When SrCa4Rh2 (space group Ima2) is calculated with r²SCAN, the nearest-neighbour bond length d(Ca–Rh) is 2.74 Å and the nearest-neighbour bond length d(Sr–Rh) is 3.03 Å. When triclinic C16H11OCl (space group P1) is calculated with r2SCAN+rVV10, the elastic tensor component C11 is 16.1 GPa, the elastic tensor component C12 is 7.2 GPa, the elastic tensor component C13 is 7.1 GPa, the elastic tensor component C22 is 25.1 GPa, the elastic tensor component C23 is 10.7 GPa and the elastic tensor component C33 is 23.9 GPa. We ran r²SCAN on orthorhombic CGe2Y4 (space group Cmce) and found that its orbital-resolved DOS at EF for Y 4d (eV⁻¹ per Y atom) is 0.065, its orbital-resolved DOS at EF for Ge 4s (eV⁻¹ per Ge atom) is 0.001, its orbital-resolved DOS at EF for Ge 4p (eV⁻¹ per Ge atom) is 0.032 and its orbital-resolved DOS at EF for C 2p (eV⁻¹ per C atom) is 0.030. We ran r²SCAN on tetragonal Mg3Y4 (space group I4/mmm) and found that its width of the hyperbolic region is 0.00 eV and its average interband contribution to Im(ε) in the 800–2500 nm range is 36. When monoclinic Bi2PuRb3S6 (space group C2/m) is calculated with r2SCAN+rVV10 shifted to the HSE06 gap, the refractive index at 589 nm normal to the ab plane is 2.29, the n (E ∥ a, λ = 589 nm) is 2.50 and the refractive index along the b axis at 589 nm is 2.50. We ran r2SCAN+rVV10 on tetragonal Ca2LaMgN (space group P4/mmm) and found that its lightness (L*) is 69, its a* is 1, its b* (CIELAB color) is -15 and its chroma (C*ab) is 15. We ran r2SCAN+rVV10 on C7H19IN2 (space group P21) and found that its n-type DOS effective mass is 3.5 m_e, its CB effective density of states at 300 K is 1.7e+20 cm⁻³, its E_CB2 − E_CB1 is 0.00 eV, its effective mass (holes) is 7.3 m_e, its mdh* is 9.1 m_e and its Nv at 300 K is 6.9e+20 cm⁻³. We ran r2SCAN+U on orthorhombic InO4Pu (space group Cmmm) and found that its ΔEf is -2.52 eV/atom. We ran r²SCAN on Cr4ZnC2As (space group P-6m2) and found that its orbital-resolved DOS at EF for Cr 3d (eV⁻¹ per Cr atom) is 0.48, its orbital-resolved DOS at EF for Zn 3d (eV⁻¹ per Zn atom) is 0.004, its orbital-resolved DOS at EF for C 2p (eV⁻¹ per C atom) is 0.12, its orbital-resolved DOS at EF for As 4s (eV⁻¹ per As atom) is 0.037 and its orbital-resolved DOS at EF for As 4p (eV⁻¹ per As atom) is 0.27. When tetragonal K3PaTe8 (space group I-42m) is calculated with r2SCAN+rVV10, the closest Te–Te contact distance is 2.78 Å, the nearest-neighbour bond length d(Pa–Te) is 3.06 Å and the nearest-neighbour bond length d(K–Te) is 3.45 Å. When orthorhombic CdSe (space group Pmmn) is calculated with r2SCAN+rVV10, the average Bader volume per Cd atom is 22.5 Å³ and the average Bader volume per Se atom is 36.5 Å³. When trigonal F6K2Se (space group P-3m1) is calculated with r²SCAN, the average Bader volume per K atom is 18.6 Å³, the average Bader volume per Se atom is 9.5 Å³ and the average Bader volume per F atom is 14.6 Å³.